Simulation summary

r2SCAN on HSE06 geometries predicts that the (N_O–B_Si) defect complex in alpha-quartz SiO2 [P3_221] (charge -1, spin 1/2, about C1 symmetry, nucleus: B with 3 O at 1.47 Å and 1 N at 1.53 Å, part of the defect, 1.53 Å from the atom with the most spin) has a boron-11 quadrupole coupling constant (QCC) of -0.64 MHz and a spin-up minus spin-down electron count in the atom's Voronoi cell of -0.008 electrons.
rev-vdW-DF2 predicts that an ordered monolayer of the thiol C4H10S (R-SH → RS* + H*, R = butyl, H* on a surface anion) on clean (111) facet of Cu2O (3.23 molecules per square nanometre, with 1 in the computational cell) (remark: this kind of calculation missed its lab check; such tilts were far too large; a non-stoichiometric surface may be more stable; includes a rearrangement of the surface) has an inclination of the molecular tails to the surface normal of 50 deg.
ωB97M-V//ωB97X-D3(BJ) predicts that the gas-phase dissociative ionization e⁻ + Nb(NtBu)(OH)3 → Nb(NtBu)(OH)2⁺ + OH + 2 e⁻ (remark: not checked against measurements) has a 0 K thermochemical threshold energy of 11.80 eV.
r²SCAN predicts that the Ir2Si-terminated MnP-type IrSi(101) / 7 atomic planes of Ta-terminated rock-salt TaN(111) / Ir2Si-terminated MnP-type IrSi(101) junction (bottom-up layer order, 4:12:4 surface meshes in the common cell, largest strain 3.1%, in-plane misorientation of close-packed rows 13° between layers 1 and 2 and 13° between layers 2 and 3, crystal axes of the two leads aligned) (remark: an idealized interface; a layer is distorted or partly rebuilt; a lower structure may exist) has a net QTAIM charge per unit area of the lower IrSi of -7.0 e/nm², a Bader charge per area on the TaN (positive = electron deficit) of 14.0 e/nm² and a net areal Bader charge of the upper IrSi layer of -7.0 e/nm².
HSE06 ΔSCF on r2SCAN+rVV10 geometries gives a C atom (in C2H5; bonded to 2 H and C, and to Al of the surface) of reacted ZnEt2 (split into C2H5Zn (on O) and C2H5 (on Al)) on Al2O3 (amorphous, 7.2 surface OH per nm²) (surface coverage 0.45 nm⁻²) (remark: not checked against measurements; one small patch, and a learned potential made the glass; the surface is metastable, as it has a lower form; other products may be lower) a core-level C 1s binding-energy shift (relative to C bonded to 2 H, C and Zn in gaseous ZnEt2) of -1.36 eV.
r2SCAN-D4//PBE0-D3(BJ) gives the gas-phase reaction CH3NHCH2CH2N(CH3)CH3 → CH3N(CH3)CH2CH2NCH2 + H2 (remark: the same calculation in ωB97M-V missed its lab check on main-group barriers) an Eyring activation enthalpy at 298 K (single step) of 260.7 kJ/mol.
ωB97X-D3(BJ) gives gaseous GaI⁻ (doublet, anion of: gallium monoiodide) a q_Hirshfeld(Ga) of -0.47 e, a q_Hirshfeld(I) of -0.53 e, a spin population (Hirshfeld) of the gallium atom of 0.91 and a spin population (Hirshfeld) of the iodine atom of 0.09.
a mean-field microkinetic model on r2SCAN+rVV10//rev-vdW-DF2 (worse than guessing on published processes) gives the [RhCl(PF3)2]2/SiH4 thermal ALD process for RhSi on Si-terminated RhSi(011) (MnP type, b < a < c setting) (doses: 10 Pa for 2 s then 100 Pa for 10 s, with 5 s purges) (remark: this model missed its lab check; growth from the precursor alone may be false; some by-products' volatility is assumed; saturation is unsure, as dense layers rebuild the surface; self-limited growth; the amount may depend on the film's assumed reach) a net Rh deposition per ALD cycle at 400 °C of 28 atoms/nm² and a net Si deposition per ALD cycle at 400 °C of 37 atoms/nm².
DD-RSH-CAM predicts that S on O's site in rhombohedral YOF [R-3m] (remark: the carriers may be the host's own; a charge may not be stable; the host's gap may be too wide) has a (-2/-3) level relative to the valence band maximum of 7.72 eV, a (-2/-3) level's depth below the conduction band minimum of 0.80 eV, a (-3/-4) level relative to the valence band maximum of 7.96 eV and a (-3/-4) level's depth below the conduction band minimum of 0.57 eV.
ωB97X-D3(BJ) predicts that gaseous Fe(chd)(CO)2 (name: dicarbonyl(1,3-cyclohexadiene)iron) (remark: a ground state's spin is unsure) has a q_Hirshfeld(Fe) of 0.09 e, a Hirshfeld charge on the 1,3-cyclohexadiene ligand of -0.05 e, a least positive Hirshfeld partial charge among the CO ligands of -0.03 e and a most positive carbonyl ligand charge (Hirshfeld) of -0.02 e.
RPBE on rescaled PBEsol geometries predicts that a free-standing 0.93 nm diameter [111] nanowire of Pt [Fm-3m] (31 atoms per repeat) has a g(EF), electronic density of states per atom at the Fermi level of 2.63 states/(eV atom).
HISS gives the (H_i–Au_Si) defect complex in Si-I (spin magnetic moments of 1 and 2 μB in charge states +1 and 0, respectively) (remark: the spin is unsure; such barriers missed their lab check, and real ones can be far lower) a ΔEb for e⁻ capture (Marcus), initial charge state +1 of 2.36 eV and a ΔEb for h⁺ capture (Marcus), initial charge state 0 of 0.08 eV.